Simulation summary

With B3PW91, we obtain for mercury hafnium nitride (HgHfN<sub>2</sub>) (P3m1) a mean atomic volume of 14.0 A^3/atom.

With PBEsol, we obtain for TiAl3Cu12 (Fmm2) (+1% uniaxial strain along [100]) a mean atomic volume of 12.1 A^3/atom.

Calculations on sodium yttrium scandium telluride (Na<sub>2</sub>YScTe<sub>4</sub>) (P2/m) with r²SCAN yield a mean atomic volume of 30.4 A^3/atom.

With MS1, we obtain for CaRh3Ge2 (P6/mmm) a mean atomic volume of 17.0 A^3/atom.

Calculations on erbium platinum antimonide (ErPtSb) (P4<sub>2</sub>/mmc) with PBEsol yield a mean atomic volume of 23.9 A^3/atom.

Calculations on Ge1 Si1 Ti2 (Pmc2<sub>1</sub>) with r²SCAN yield a mean atomic volume of 15.3 A^3/atom.

Calculations on Al5 As4 Sb1 (I-4) with HSE06 yield a mean atomic volume of 24.0 A^3/atom.

With r²SCAN, we obtain for ZrFeCo4 (F-43m) (-1.2% biaxial strain in the (001) plane) a mean atomic volume of 12.7 A^3/atom.

With PBEsol, we obtain for CaBi2HfO6 (R3) (at 8 GPa) a mean atomic volume of 13.7 A^3/atom.

Calculations on carbon disulphide (CS<sub>2</sub>) (Cmce) (at 4 GPa) with r2SCAN+D4 yield a mean atomic volume of 19.9 A^3/atom.

Calculations on C1 Mn2 (P-3m1) with HSE06 yield a mean atomic volume of 11.1 A^3/atom.

Calculations on As1 Ce1 Sb1 (P4/nmm) with PBEsol yield a mean atomic volume of 24.5 A^3/atom.

Calculations on Cd2FeHgTe4 (Pmm2) (+1.5% uniaxial strain along [010]) with HISS yield a mean atomic volume of 33.7 A^3/atom.

With r²SCAN, we obtain for molybdenum nitride (Mo<sub>4</sub>N<sub>3</sub>) (C2/m) a mean atomic volume of 10.9 A^3/atom.

Calculations on Au1 K1 Se2 Te1 (C2/c) with PBEsol+D3 yield a mean atomic volume of 26.9 A^3/atom.

Calculations on In2GaSe2S (P3m1) (at 1.5 GPa) with rev-vdW-DF2 yield a mean atomic volume of 25.8 A^3/atom.

With r2SCAN+rVV10, we obtain for C7 Ge5 Si2 (R3m) a mean atomic volume of 11.9 A^3/atom.

Calculations on SrAg<sub>3</sub>Al<sub>2</sub> intermetallic (P6/mmm) (-1.5% uniaxial strain parallel to [0001]) with PBEsol yield a mean atomic volume of 20.0 A^3/atom.

Calculations on C<sub>2</sub>H<sub>6</sub>Br<sub>5</sub>SeTa (Cmc2<sub>1</sub>) ((100) biaxial strain, ε = -0.8%) with r2SCAN+D3(BJ) yield a mean atomic volume of 19.6 A^3/atom.

With HSE06+D3, we obtain for C6N4 (P21/c) a mean atomic volume of 15.9 A^3/atom.

Calculations on strontium palladium iron fluoride (SrPdFeF<sub>6</sub>) (P-31c) with PBE+U yield a mean atomic volume of 16.2 A^3/atom.

Calculations on As2 Ga5 P3 (C2) ((010) biaxial strain, ε = -1%) with r²SCAN yield a mean atomic volume of 20.9 A^3/atom.

With PET-MAD-S 1.6 (machine-learned potential), we obtain for WGeO4 (P4/mmm) (at 3 GPa) a mean atomic volume of 9.7 A^3/atom.

Calculations on calcium nickel silicide (CaNiSi<sub>2</sub>) (P6<sub>3</sub>/mmc) (+2% uniaxial strain parallel to [0001]) with r²SCAN yield a mean atomic volume of 17.5 A^3/atom.